First-principles data

With r²SCAN, we obtain for the (311) Tc2ZrHf surface (space group Fm-3m, No. 225) an E_vac − E_F of 3.56 eV.

Calculations on the (11-23) Ta5N6 surface (space group P6_3/mcm, No. 193) with PBEsol yield an E_vac − E_F of 3.90 eV.

With r²SCAN, we obtain for the (10-12) surface of La5Ge3 (space group P63/mcm) an E_vac − E_F of 2.92 eV.

Calculations on the (105) Rh2SrP2 surface (space group I4/mmm, No. 139) with r²SCAN yield an E_vac − E_F of 3.23 eV.

Calculations on the (021) surface of Sr2Pd2Sb (space group C2/c) with r²SCAN yield an E_vac − E_F of 3.07 eV.

Calculations on the (201) InBe2Zr2 surface (space group P4/mbm, No. 127) with r²SCAN yield an E_vac − E_F of 4.03 eV.

Calculations on the (0001) NbTi3C2 surface (space group R-3m, No. 166) with r²SCAN yield an E_vac − E_F of 4.59 eV.

With r²SCAN, we obtain for the (0001) surface of HoSc2Fe9 (space group R-3m) an E_vac − E_F of 3.17 eV.

Calculations on the (100) surface of Y11Ni4In9 (space group Cmmm) with r²SCAN yield an E_vac − E_F of 3.00 eV.

Calculations on the (111) Ta3ZrN6 surface (space group Ia-3, No. 206) with r²SCAN yield an E_vac − E_F of 3.68 eV.

Calculations on the (001) Au2Ge surface (space group Pbcn, No. 60) with r²SCAN yield an E_vac − E_F of 4.74 eV.

Calculations on the (103) MnTa2 surface (space group I4/mmm, No. 139) (nonmagnetic calculation) with r²SCAN yield an E_vac − E_F of 4.72 eV.

With PBEsol, we obtain for the (118) surface of MoPt3Si4 (space group Pnma) an E_vac − E_F of 4.93 eV.

With r²SCAN+rVV10, we obtain for the (110) surface of La2PbTe (space group P4/mmm) an E_vac − E_F of 3.50 eV.

Calculations on the (112) surface of MgGaAl (space group Pnma) with r²SCAN yield an E_vac − E_F of 4.08 eV.

With r²SCAN+rVV10, we obtain for the (001) ScSe3 surface (space group P2_1/m, No. 11) an E_vac − E_F of 5.90 eV.